DFT results

When the reaction La-O + H2 → La-H + H-O of one molecule with one La-O bond in amorphous LaAlO3 (at one 2.5 Å bond picked as typical, with the attacked La bonded to 8 O, and the leaving O to 1 Al and 3 La at angles of 92°, 98° and 104° to the bond) is calculated with PBE0-D3(BJ) on r2SCAN+rVV10 geometries (remark: barely checked against measurements; a learned potential made the glass; other bonds change too; probably about 0.2 eV too low, to judge by coupled cluster on molecules; the search is unsure in glasses with a metal; leaves out any barrier to the bond's final parting; includes a lasting rearrangement of the glass), the relative TS energy ΔE_TS (w.r.t. the gas-phase reactant and guest-free glass) is 1.75 eV.

When the reaction Ge-Ge + H2S → Ge-SH + H-Ge of one molecule with one Ge-Ge bond in amorphous GeSe (at one 2.6 Å bond picked as typical, with the attacked Ge bonded to 3 Se and 1 Ge, and the leaving Ge to 2 Se and 1 Ge at angles of 94° and 103° to the bond) is calculated with rev-vdW-DF2 on r2SCAN+rVV10 geometries (remark: barely checked against measurements; a learned potential made the glass; probably about 0.2 eV too low, to judge by coupled cluster on molecules; the attacked bond doesn't fully break), the relative TS energy ΔE_TS (w.r.t. the gas-phase reactant and guest-free glass) is 1.78 eV.